Simulation summary

- tetragonal Ba2HfZrN4 (barium hafnium zirconium nitride) [P4mm, No. 99]: r2SCAN density of states effective mass for electrons 1.0 m0, N_c at 300 K 2.6e+19 cm^-3, energy difference between the first and second conduction bands 0.23 eV, m_h 0.67 m0, density-of-states mass m_d* for holes 2.0 m0, N_v at 300 K 7.3e+19 cm^-3
- trigonal CsRb3K2Bi2 intermetallic [P3m1, No. 156]: r2SCAN+rVV10 density of states effective mass for electrons 0.13 m0, N_c at 300 K 1.1e+18 cm^-3, energy difference between the first and second conduction bands 1.97 eV, m_h 3.0 m0, density-of-states mass m_d* for holes 7.5 m0, N_v at 300 K 5.2e+20 cm^-3
- monoclinic LaAs2 (lanthanum arsenide) [P21/c, No. 14]: r2SCAN+rVV10 density of states effective mass for electrons 1.0 m0, N_c at 300 K 2.7e+19 cm^-3, energy difference between the first and second conduction bands 0.00 eV, m_h 0.50 m0, density-of-states mass m_d* for holes 0.80 m0, N_v at 300 K 1.8e+19 cm^-3
- orthorhombic Mg2VO3 (magnesium vanadium oxide) [Immm, No. 71]: r2SCAN+U density of states effective mass for electrons 0.39 m0, N_c at 300 K 6e+18 cm^-3, separation between the lowest conduction band and the next one of the same spin 1.05 eV, m_h 7.3 m0, density-of-states mass m_d* for holes 9.8 m0, N_v at 300 K 7.8e+20 cm^-3